DFT results

Ta substituting for Ni at the Σ3 (111)[1-10] symmetric tilt grain boundary in CsCl-type NiAl, 1.76 solute atoms per nm² by PBEsol (remark: not checked against measurements) => segregation energy from the same sort of site in bulk NiAl (negative if bound) at the most stable site -0.66 eV